{"formula": "KAs", "sg": "Cmcm", "xc": "TASK", "computed band gap [eV]": 0.00}
{"formula": "MgCd3Te4", "sg": "P-4m2", "xc": "r2SCAN", "computed band gap [eV]": 1.56}
{"formula": "TiMoSi4", "sg": "C2/m, monoclinic", "xc": "r2SCAN+D3(BJ)-ATM", "computed band gap [eV]": 0.00}
{"formula": "Hf3TaS6Se2", "sg": "C2/m, monoclinic", "xc": "MN12-SX", "computed band gap [eV]": 0.00}
{"formula": "Zn4TaNbN6", "sg": "Cm, monoclinic", "xc": "r2SCAN", "computed band gap [eV]": 2.44}
{"formula": "thortveitite (scandium pyrosilicate)", "xc": "revPBE0", "computed band gap [eV]": 7.20}
{"formula": "YAu2AgGa2", "sg": "P-3m1, trigonal", "xc": "HSE06", "computed band gap [eV]": 0.00}
{"formula": "EuAgTeF", "sg": "P4/nmm, tetragonal", "xc": "HSE06", "computed band gap [eV]": 1.90}